Computed values

When Zn3In2O6 [R3m] (+1.5% equibiaxial strain in (0001)) is calculated with PET-OMAD-S (machine-learned potential), the lowest zone-center optical phonon frequency (negative if imaginary) is 53.30 cm^-1.

We ran rVV10 on N3SO2F [Cc] (at 0.5 GPa) and found that its lowest zone-center optical phonon frequency (negative if imaginary) is 52.92 cm^-1.

We ran DFT-PBEsol on HfTiO4 [I4_1md] and found that its lowest zone-center optical phonon frequency (negative if imaginary) is 63.89 cm^-1.

We ran WC on Na3AuTe2 [R-3c] and found that its lowest zone-center optical phonon frequency (negative if imaginary) is 41.36 cm^-1.

When LaSr2Ca3 [P4/mmm] is calculated with PET-MAD-S 1.6 (machine-learned potential), the lowest zone-center optical phonon frequency (negative if imaginary) is 43.99 cm^-1.

We ran HSE06+D3(BJ) on HgP2 [P6_3/mmc] and found that its lowest zone-center optical phonon frequency (negative if imaginary) is 16.73 cm^-1.

We ran DFT-r2SCAN on GaAl3N4 [P-4m2] (-1% equibiaxial strain in (100)) (remark: doubtful: the pseudopotential, basis or grid may have caused an error) and found that its lowest zone-center optical phonon frequency (negative if imaginary) is 185.2 cm^-1.

We ran DFT-r2SCAN on RhPt2Cu [Pmmm] (in the unit cell of CoPt2Cu) and found that its lowest zone-center optical phonon frequency (negative if imaginary) is 103.5 cm^-1.

When TiSn2Se6 [C2/m] (-3.6% uniaxial deformation along [010], cell otherwise fixed) is calculated with r2SCAN+D3(BJ), the lowest zone-center optical phonon frequency (negative if imaginary) is -90.76 cm^-1.

We ran DFT-r2SCAN on C49 HfSi2 (external pressure of 8 GPa) and found that its lowest zone-center optical phonon frequency (negative if imaginary) is 127.5 cm^-1.

When MgZn3S2Se2 [R3m] (+0.5% axial strain in the [0001] direction) is calculated with DFT-PBEsol, the lowest zone-center optical phonon frequency (negative if imaginary) is 43.63 cm^-1, the one-third of the trace of the high-frequency dielectric tensor is 6.107, the zero-frequency electronic refractive index (directional average) is 2.471 and the n_e − n_o is -0.014.

We ran DFT-PBEsol on Mo2AsP [Pmc2_1] and found that its lowest zone-center optical phonon frequency (negative if imaginary) is 140.5 cm^-1, its EPC constant λ is 0.434 and its electron mean free path λ (300 K) is 3.803 nm.

When W3Ta [Pmm2] is calculated with SevenNet-0 (machine-learned potential), the lowest zone-center optical phonon frequency (negative if imaginary) is 70.91 cm^-1.

We ran PET-OMat-S (machine-learned potential) on rutile VO2 [P4_2/mnm] (remark: doubtful: it relaxed to a cell whose proportions differ from the given one's by over 8%) and found that its lowest zone-center optical phonon frequency (negative if imaginary) is 171.5 cm^-1.

When Hf2Mo [I4/mmm] is calculated with DFT-PBEsol, the lowest zone-center optical phonon frequency (negative if imaginary) is 86.55 cm^-1.

We ran DFT-HSE06 on TiTaGaC [P-3m1] and found that its lowest zone-center optical phonon frequency (negative if imaginary) is 79.60 cm^-1.

We ran DFT-HSE06 on TaAu [Cmme] (at 10 GPa) and found that its lowest zone-center optical phonon frequency (negative if imaginary) is 51.26 cm^-1.

We ran DFT-r2SCAN on Ba2Zn3S5 [Cmmm] and found that its lowest zone-center optical phonon frequency (negative if imaginary) is -93.24 cm^-1.

When KHI2 [I4/mcm] (+3% equibiaxial strain in (001)) is calculated with vdW-DF3-opt1, the lowest zone-center optical phonon frequency (negative if imaginary) is 31.92 cm^-1.

We ran DFT (LDA) on NiSi2 [Fm-3m] (+2.4% biaxial strain in the (111) plane) and found that its lowest zone-center optical phonon frequency (negative if imaginary) is 280.9 cm^-1.

When CdMnP [P4/nmm] is calculated with MACE-MPA-0 (machine-learned potential) (remark: doubtful: it relaxed to a cell whose proportions differ from the given one's by over 8%), the lowest zone-center optical phonon frequency (negative if imaginary) is 79.07 cm^-1.

When Sc2HfN3 [Immm] is calculated with DFT-HSE06, the lowest zone-center optical phonon frequency (negative if imaginary) is 187.6 cm^-1.

We ran DFT-HSE06 on MgMnCo2 [P4/mmm] (-0.75% equibiaxial strain in (001)) (remark: doubtful: it relaxed to a cell whose proportions differ from the given one's by over 8%) and found that its lowest zone-center optical phonon frequency (negative if imaginary) is 107.8 cm^-1.

We ran DFT-r2SCAN on AgAlSe2 [P3m1] (+0.75% axial strain in the [1-100] direction) and found that its lowest zone-center optical phonon frequency (negative if imaginary) is 41.04 cm^-1.

When D022-MgAl3 is calculated with DFT-HSE06, the lowest zone-center optical phonon frequency (negative if imaginary) is 179.2 cm^-1.

We ran DFT-HSE06 on GaAl3N2Sb2 [Cmm2] and found that its lowest zone-center optical phonon frequency (negative if imaginary) is -92.59 cm^-1.

We ran DFT-PBEsol on TiPtAu [P4/nmm] and found that its lowest zone-center optical phonon frequency (negative if imaginary) is 66.83 cm^-1.

When K2Li2SeTe [P4mm] (+2.4% uniaxial deformation along [110], cell otherwise fixed) is calculated with DFT-HSE06, the lowest zone-center optical phonon frequency (negative if imaginary) is 77.45 cm^-1.

We ran DFT-PBEsol on Hg3Se2Te [P3m1] (on the lattice of Cd3Se2Te) and found that its lowest zone-center optical phonon frequency (negative if imaginary) is 13.62 cm^-1.

When CoCuAl2 [Pmc21] is calculated with DFT-PBEsol, the lowest zone-center optical phonon frequency (negative if imaginary) is 61.91 cm^-1, the EPC constant λ is 0.345 and the electron mean free path λ (300 K) is 8.669 nm.

We ran DFT-r2SCAN on MgHg4S4Se [R3m] (-0.8% equibiaxial strain in (0001)) and found that its lowest zone-center optical phonon frequency (negative if imaginary) is 18.11 cm^-1.

When Mg2YN [R-3m] is calculated with DFT-HSE06, the lowest zone-center optical phonon frequency (negative if imaginary) is 36.71 cm^-1.